## copper (Cu) [Fm-3m], cleavage fracture along a (100) sheet of He_i defects, 3.92 He atoms/nm² (1 per 4 primitive surface cells), charge-neutral supercell, cleaved between atomic layers 1.79 Å apart
RPBE on rescaled r²SCAN geometries results
remark: not checked against measurements
change in the rigid work of separation per He atom (from the pure crystal's): -2.21 eV
peak traction (in rigid separation, estimated at r2SCAN's peak opening): 8.67 GPa
relative change in the peak traction (from the pure crystal's, estimated at r2SCAN's peak opening): -52.5 %